glassy InGaZnO4, O atom (bonded to 3 In; 2.83 Å from the defect) at an O vacancy (charge 0; the missing O was bonded to 2 In and 1 Ga; nearest metals Ga at 1.7 Å, In at 1.9 Å, In at 2.7 Å, In at 3.5 Å and In at 3.6 Å) by HSE06 on r2SCAN geometries (remark: such values missed their lab check; a learned potential made the glass) -> quadrupole coupling C_Q of ¹⁷O 5.55 MHz